{"formula": "marcasite iron disulfide", "sg": "Pnnm", "case": "+3% biaxial strain parallel to (001), zero out-of-plane strain", "xc": "GW (G0W0 from PBEsol)", "remark": "doubtful: the step to a band edge, which was taken from another method's bands, may not hold here", "calculated band gap [eV]": 0.5}
{"formula": "tetragonal AuIn", "sg": "P4/mmm", "xc": "LDA", "average DOS within approximately ±0.2 eV of the Fermi level [states/eV per atom]": 0.277, "avg. Fermi velocity v_F [10⁵ m/s]": 12.90}
{"formula": "orthorhombic lithium thiogallate", "sg": "Amm2", "xc": "PBEsol", "CBM effective mass [m_0]": 0.24}
{"formula": "monoclinic Zr2NbV2Re", "sg": "C2/m", "xc": "PET-MAD-S 1.6 (machine-learned potential)", "remark": "without LO-TO splitting", "ω_max(Γ) [cm-1]": 280}